DFT results

With ωB97M-V/C-PCM//B3LYP-D4, we obtain for Si–Si bond breaking by F⁻ attack on Si(OH)3-SiH3 in water (cluster model for Si) (1 further explicit water, etchant at 1 mol/L, associative path) (remark: this method missed its lab check; the change with temperature is unreliable; with so few waters the separated reactants lie too high, so the etchant seems too reactive) a base-10 logarithm of the per-bond Eyring rate in s⁻¹ at 80 °C and an etchant concentration of 1 mol L⁻¹ of 9.9. With PBE0-D3(BJ)/SMD//B3LYP-D4, we obtain for the Ge(OH)2F-OSiH3 + HF2⁻ reaction (aqueous, Ge-O cleavage, SiGe oxide cluster model) (1 M etchant, 3 more waters treated explicitly, associative channel) (remark: this method missed its lab check; the change with temperature is unreliable) a base-10 logarithm of the per-bond Eyring rate in s⁻¹ at 80 °C and an etchant concentration of 1 mol L⁻¹ of 7.5. With PBE0-D3(BJ)/SMD//B3LYP-D4, we obtain for the aqueous cleavage of the Si-O bond of SiF3-OAs(OH)2 (a cluster model of arsenic-doped oxide) by H3PO4 (3 further explicit waters, etchant at 1 mol/L, associative path) (remark: this method missed its lab check; the change with temperature is unreliable) a base-10 logarithm of the per-bond Eyring rate in s⁻¹ at 80 °C and an etchant concentration of 1 mol L⁻¹ of 4.4 and a base-10 logarithm of the per-bond Eyring rate in s⁻¹ at 160 °C and an etchant concentration of 1 mol L⁻¹ of 3.8. With r2SCAN-D4/SMD//B3LYP-D4, we obtain for the Si–O bond-breaking step in the wet etching of SiO2 (modeled by the Si(OSiH3)2(OH)-OSiH3 cluster) by aqueous HO2⁻ with retention of the etchant's O–O bond (1 M etchant, 3 more waters treated explicitly, associative channel) (remark: this method missed its lab check; the change with temperature is unreliable) a base-10 logarithm of the per-bond Eyring rate in s⁻¹ at 80 °C and an etchant concentration of 1 mol L⁻¹ of 3.3. With PBE0-D3(BJ)/SMD//B3LYP-D4, we obtain for the aqueous cleavage of the Si-O bond of Si(OH)3-OCH3 (a cluster model of deposited SiO2) by HF2⁻ (1 M etchant, 3 more waters treated explicitly, associative channel) (remark: this method missed its lab check; the change with temperature is unreliable) a base-10 logarithm of the per-bond Eyring rate in s⁻¹ at 80 °C and an etchant concentration of 1 mol L⁻¹ of 3.2. With LC-ωPBE-D3(BJ)/SMD//B3LYP-D4, we obtain for the aqueous oxidation of the Ge-Si bond of GeH2(OH)-SiH3 (a cluster model of SiGe) by H2O2 (3 further explicit waters, etchant at 1 mol/L, multistep oxidation) (remark: this method missed its lab check; the change with temperature is unreliable; ωB97M-V's barriers for Ge and SiGe are far above those from measured etch rates) a base-10 logarithm of the per-bond Eyring rate in s⁻¹ at 80 °C and an etchant concentration of 1 mol L⁻¹ of -7.1. With LC-ωPBE-D3(BJ)/SMD//B3LYP-D4, we obtain for Si–Si bond breaking by HF attack on SiH2(SiH3)-SiH3 in water (cluster model for Si) (microsolvated by 3 additional H2O, c(etchant) = 1 mol/L, direct path without an adduct) (remark: this method missed its lab check; the change with temperature is unreliable) a base-10 logarithm of the per-bond Eyring rate in s⁻¹ at 80 °C and an etchant concentration of 1 mol L⁻¹ of -5.5. Calculations on the aqueous oxidation of the Si-B bond of Si(OH)3-BH3⁻ (a cluster model of boron-doped silicon) by H2O2 (3 further explicit waters, etchant at 1 mol/L, one-step oxidation) with r2SCAN-D4/SMD//B3LYP-D4 (remark: this method missed its lab check; the change with temperature is unreliable; B3LYP-D4 and ωB97M-V disagree, so the saddle may be misplaced) yield a base-10 logarithm of the per-bond Eyring rate in s⁻¹ at 80 °C and an etchant concentration of 1 mol L⁻¹ of 0.7. Calculations on the wet-etch step in which HF and H3O⁺ in water jointly break the Sn-O bond of the SnO2 cluster model Sn(OH)2F-OSn(OH)3 (3 extra explicit H2O, [preassociated etchant] = 1 M, via initial coordination of the entering group to the metal) with ωB97M-V/C-PCM//B3LYP-D4 (remark: this method missed its lab check; the change with temperature is unreliable; the metal has fewer neighbors than in many solids, so may react far more easily than its film; the metal may hold too few waters; ωB97M-V's barriers on metals are below measured ones; forms with a further bridge, which can be much lower, were left out) yield a log10 of the per-bond transition state theory rate in s⁻¹ at 80 °C with 1 M preformed etchant complex of 1.2. Calculations on the aqueous cleavage of the Ga-O bond of Ga(OH)2(H2O)-OSi(OH)3 (a cluster model of a silicate of Ga) by HF with H3O⁺ (3 further explicit waters, etchant at 1 mol/L, its parts already together, a path on which the metal first binds the new group) with PBE0-D3(BJ)/SMD//B3LYP-D4 (remark: this method missed its lab check; the change with temperature is unreliable; the metal has fewer neighbors than in many solids, so may react far more easily than its film; the metal may hold too few waters; ωB97M-V's barriers on metals are below measured ones; forms with a further bridge, which can be much lower, were left out) yield a log10 of the per-bond transition state theory rate in s⁻¹ at 80 °C with 1 M preformed etchant complex of 7.5. Calculations on Si-O bond breaking by HF2⁻ (aqueous, SiO_xN_y cluster model Si(NHSiH3)2(OH)-OSiH3) (1 M etchant, 3 more waters treated explicitly, associative channel) with ωB97M-V/C-PCM//B3LYP-D4 (remark: this method missed its lab check; the change with temperature is unreliable) yield a base-10 logarithm of the per-bond Eyring rate in s⁻¹ at 80 °C and an etchant concentration of 1 mol L⁻¹ of 3.4. With r2SCAN-D4/SMD//B3LYP-D4, we obtain for Ge-H bond cleavage in Ge(GeH3)2(SiH3)-H (SiGe cluster model) by aqueous HF2⁻ (microsolvated by 3 additional H2O, c(etchant) = 1 mol/L, direct path without an adduct) (remark: this method missed its lab check; the change with temperature is unreliable; ωB97M-V's barriers for Ge and SiGe are far above those from measured etch rates) a base-10 logarithm of the per-bond Eyring rate in s⁻¹ at 80 °C and an etchant concentration of 1 mol L⁻¹ of -6.7. Calculations on the aqueous cleavage of the Sn-O bond of Sn(OH)3-OZn(OH)(H2O)2 (a cluster model of an oxide of In, Ga, Zn or Sn, such as IGZO or ITO) by HF2⁻ (3 additional explicit water molecules, 1 M etchant, pathway in which the metal first binds the incoming group) with PBE0-D3(BJ)/SMD//B3LYP-D4 (remark: this method missed its lab check; the change with temperature is unreliable; the metal has fewer neighbors than in many solids, so may react far more easily than its film; the metal may hold too few waters; ωB97M-V's barriers on metals are below measured ones; forms with a further bridge, which can be much lower, were left out) yield a base-10 logarithm of the per-bond Eyring rate in s⁻¹ at 80 °C and an etchant concentration of 1 mol L⁻¹ of 3.9. Calculations on the aqueous cleavage of the Si-N bond of Si(NH2)2-NH in the ring Si(NH2)2NH(SiH2NH) (a cluster model of silicon nitride) by HF with H3O⁺ (microsolvated by 3 additional H2O, c(preassociated etchant) = 1 mol/L, associative path) with r2SCAN-D4/SMD//B3LYP-D4 (remark: this method missed its lab check; the change with temperature is unreliable; ωB97M-V's Si-N barriers are far below those from measured etch rates) yield a log10 of the per-bond transition state theory rate in s⁻¹ at 80 °C with 1 M preformed etchant complex of 11.4. With PBE0-D3(BJ)/SMD//B3LYP-D4, we obtain for the aqueous cleavage of the Sn-O bond of Sn(OH)3-OIn(OH)2(H2O) (a cluster model of an oxide of In, Ga, Zn or Sn, such as IGZO or ITO) by oxalic acid (3 additional explicit water molecules, 1 M etchant, pathway in which the metal first binds the incoming group) (remark: this method missed its lab check; the change with temperature is unreliable; the metal has fewer neighbors than in many solids, so may react far more easily than its film; the metal may hold too few waters; ωB97M-V's barriers on metals are below measured ones; forms with a further bridge, which can be much lower, were left out) a base-10 logarithm of the per-bond Eyring rate in s⁻¹ at 80 °C and an etchant concentration of 1 mol L⁻¹ of 3.6. With DLPNO-CCSD(T)/CBS//B3LYP-D4 plus ωB97M-V/SMD solvation, we obtain for F⁻-mediated splitting of GeH3-SnH3 (GeSn model cluster) at its Ge–Sn bond under aqueous conditions (microsolvated by 3 additional H2O, c(etchant) = 1 mol/L, direct path without an adduct) (remark: this method missed its lab check; the change with temperature is unreliable) a base-10 logarithm of the per-bond Eyring rate in s⁻¹ at 80 °C and an etchant concentration of 1 mol L⁻¹ of -12.3. With PBE0-D3(BJ)/SMD//B3LYP-D4, we obtain for OH⁻-mediated Y–O bond scission in the Y2O3 model cluster Y(OH)2(H2O)-OY(OH)2(H2O) in water (3 additional explicit water molecules, 1 M etchant, hydrolysis) (remark: this method missed its lab check; the change with temperature is unreliable; the metal has fewer neighbors than in many solids, so may react far more easily than its film; the metal may hold too few waters; ωB97M-V's barriers on metals are below measured ones; forms with a further bridge, which can be much lower, were left out) a base-10 logarithm of the per-bond Eyring rate in s⁻¹ at 80 °C and an etchant concentration of 1 mol L⁻¹ of 8.9. Calculations on the aqueous cleavage of the Si-O bond of Si(OH)2-O in the ring Si(OH)2O(SiH2O)4 (a cluster model of SiO2) by HF with H3O⁺ (microsolvated by 3 additional H2O, c(preassociated etchant) = 1 mol/L, associative path) with r2SCAN-D4/SMD//B3LYP-D4 (remark: this method missed its lab check; the change with temperature is unreliable) yield a log10 of the per-bond transition state theory rate in s⁻¹ at 80 °C with 1 M preformed etchant complex of 2.0. With ωB97M-V/C-PCM//B3LYP-D4, we obtain for hydrolytic cleavage of the silicon–nitrogen bond of the SiBN model compound Si(OH)3-NHBH2 by H3O⁺ in aqueous acid (1 M etchant, 3 more waters treated explicitly, associative channel) (remark: this method missed its lab check; the change with temperature is unreliable; probably too high, as the hydronium must stay beside the bond; ωB97M-V's Si-N barriers are far below those from measured etch rates) a base-10 logarithm of the per-bond Eyring rate in s⁻¹ at 80 °C and an etchant concentration of 1 mol L⁻¹ of -1.6 and a base-10 logarithm of the per-bond Eyring rate in s⁻¹ at 160 °C and an etchant concentration of 1 mol L⁻¹ of -0.5. With ωB97M-V/C-PCM//B3LYP-D4, we obtain for the aqueous Si–Ge oxidation reaction between H2O2 and the SiH2F–GeH3 molecular cluster model of SiGe (reactants plus 3 explicit H2O, etchant conc. 1 M, multistep oxidative route) (remark: this method missed its lab check; the change with temperature is unreliable; ωB97M-V's barriers for Ge and SiGe are far above those from measured etch rates) a base-10 logarithm of the per-bond Eyring rate in s⁻¹ at 80 °C and an etchant concentration of 1 mol L⁻¹ of -2.1. With ωB97M-V/C-PCM//B3LYP-D4, we obtain for the aqueous cleavage of the Si-Ge bond of SiH-Ge at a corner of a ten-atom cage cut from silicon and capped with H, as on a (111) face, with Si elsewhere (a cluster model of SiGe) by OH⁻ (microsolvated by 3 additional H2O, c(etchant) = 1 mol/L, direct path without an adduct) (remark: this method missed its lab check; the change with temperature is unreliable; ωB97M-V's barriers for Ge and SiGe are far above those from measured etch rates) a base-10 logarithm of the per-bond Eyring rate in s⁻¹ at 80 °C and an etchant concentration of 1 mol L⁻¹ of 4.2. Calculations on the aqueous-phase H3O⁺-promoted hydrolysis of the Si–N linkage in a Si(OSiH3)2(NH2)-NHSiH3 cluster representing silicon oxynitride (1 M etchant, 3 more waters treated explicitly, associative channel) with ωB97M-V/C-PCM//B3LYP-D4 (remark: this method missed its lab check; the change with temperature is unreliable; ωB97M-V's Si-N barriers are far below those from measured etch rates) yield a base-10 logarithm of the per-bond Eyring rate in s⁻¹ at 80 °C and an etchant concentration of 1 mol L⁻¹ of 7.7 and a base-10 logarithm of the per-bond Eyring rate in s⁻¹ at 160 °C and an etchant concentration of 1 mol L⁻¹ of 6.5. With r2SCAN-D4/SMD//B3LYP-D4, we obtain for the aqueous cleavage of the Ge-Sn bond of GeH3-SnH3 (a cluster model of GeSn) by OH⁻ (3 further explicit waters, etchant at 1 mol/L, direct path with no adduct) (remark: this method missed its lab check; the change with temperature is unreliable) a base-10 logarithm of the per-bond Eyring rate in s⁻¹ at 80 °C and an etchant concentration of 1 mol L⁻¹ of -1.7. With r2SCAN-D4/SMD//B3LYP-D4, we obtain for the aqueous oxidation of the Si-Si bond of Si(OH)3-SiH2BH3⁻ (a cluster model of boron-doped silicon) by peracetic acid (oxidation by a one-step mechanism, 1 mol dm⁻³ etchant, 3 explicit water molecules added) (remark: this method missed its lab check; the change with temperature is unreliable) a base-10 logarithm of the per-bond Eyring rate in s⁻¹ at 80 °C and an etchant concentration of 1 mol L⁻¹ of 4.9. With ωB97M-V/C-PCM//B3LYP-D4, we obtain for the aqueous cleavage of the Si-N bond of SiH-NH at a corner of the cage Si4(NH)6, whose other corners bear H (a cluster model of silicon nitride) by HF with H3O⁺ (3 further explicit waters, etchant at 1 mol/L, its parts already together, associative path) (remark: this method missed its lab check; in ωB97M-V/SMD the path only runs downhill; the change with temperature is unreliable; ωB97M-V's Si-N barriers are far below those from measured etch rates) a log10 of the per-bond transition state theory rate in s⁻¹ at 80 °C with 1 M preformed etchant complex of 12.9. Calculations on the aqueous cleavage of the Si-O bond of Si(CH3)3-OSi(OH)3 (a cluster model of a silylated oxide or low-k film) by water (helped by H3PO4) (microsolvated by 3 additional H2O, c(etchant) = 1 mol/L, direct path without an adduct) with ωB97M-V/C-PCM//B3LYP-D4 (remark: this method missed its lab check; the change with temperature is unreliable) yield a base-10 logarithm of the per-bond Eyring rate in s⁻¹ at 80 °C and an etchant concentration of 1 mol L⁻¹ of -5.2 and a base-10 logarithm of the per-bond Eyring rate in s⁻¹ at 160 °C and an etchant concentration of 1 mol L⁻¹ of -3.8. Calculations on the aqueous cleavage of the Sb-O bond of Sb(OH)2-OSb(OH)2 (a cluster model of the native oxide of a III-V compound of Sb) by H2O2 (keeping its O-O bond) (1 M etchant, 3 more waters treated explicitly, associative channel) with r2SCAN-D4/SMD//B3LYP-D4 (remark: this method missed its lab check; the change with temperature is unreliable) yield a base-10 logarithm of the per-bond Eyring rate in s⁻¹ at 80 °C and an etchant concentration of 1 mol L⁻¹ of 3.7. Calculations on the reaction of HF(aq) with the low-k SiOCH model cluster Si(CH3)(OH)2-OSi(OH)3 that cleaves the Si–O bond (1 M etchant, 3 more waters treated explicitly, associative channel) with ωB97M-V/C-PCM//B3LYP-D4 (remark: this method missed its lab check; the change with temperature is unreliable) yield a base-10 logarithm of the per-bond Eyring rate in s⁻¹ at 80 °C and an etchant concentration of 1 mol L⁻¹ of -0.7. Calculations on the Hf(OH)3-NHHf(OH)3 + HF2⁻ reaction in water (Hf–N cleavage, cluster model of an oxidized Hf nitride surface) (3 additional explicit water molecules, 1 M etchant, pathway in which the metal first binds the incoming group) with ωB97M-V/C-PCM//B3LYP-D4 (remark: this method missed its lab check; the change with temperature is unreliable; the metal has fewer neighbors than in many solids, so may react far more easily than its film; the metal may hold too few waters; ωB97M-V's barriers on metals are below measured ones; forms with a further bridge, which can be much lower, were left out) yield a base-10 logarithm of the per-bond Eyring rate in s⁻¹ at 80 °C and an etchant concentration of 1 mol L⁻¹ of -1.8. Calculations on Zr-N bond breaking by aqueous H3PO4 etchant on surface-oxidized Zr nitride (surface cluster model Zr(OH)3-NHZr(OH)3) (3 additional explicit water molecules, 1 M etchant, pathway in which the metal first binds the incoming group) with r2SCAN-D4/SMD//B3LYP-D4 (remark: this method missed its lab check; the change with temperature is unreliable; rough, as its top isn't a saddle; the metal has fewer neighbors than in many solids, so may react far more easily than its film; the metal may hold too few waters; ωB97M-V's barriers on metals are below measured ones; forms with a further bridge, which can be much lower, were left out) yield a base-10 logarithm of the per-bond Eyring rate in s⁻¹ at 80 °C and an etchant concentration of 1 mol L⁻¹ of 3.7 and a base-10 logarithm of the per-bond Eyring rate in s⁻¹ at 160 °C and an etchant concentration of 1 mol L⁻¹ of 5.4. Calculations on the oxidation of the Ge–Si linkage in the SiGe model compound GeHF2–SiH3 with AcOOH in H2O (reactants plus 3 explicit H2O, etchant conc. 1 M, multistep oxidative route) with r2SCAN-D4/SMD//B3LYP-D4 (remark: this method missed its lab check; the change with temperature is unreliable; ωB97M-V's barriers for Ge and SiGe are far above those from measured etch rates) yield a base-10 logarithm of the per-bond Eyring rate in s⁻¹ at 80 °C and an etchant concentration of 1 mol L⁻¹ of 2.5. Calculations on Si–O bond cleavage in Si(OH)3-OTi(OH)3 (titanium silicate cluster model) by HF2⁻ in aqueous solution (1 M etchant, 3 more waters treated explicitly, associative channel) with ωB97M-V/C-PCM//B3LYP-D4 (remark: this method missed its lab check; the change with temperature is unreliable; the metal has fewer neighbors than in many solids, so may react far more easily than its film; the metal may hold too few waters; forms with a further bridge, which can be much lower, were left out) yield a base-10 logarithm of the per-bond Eyring rate in s⁻¹ at 80 °C and an etchant concentration of 1 mol L⁻¹ of 4.6.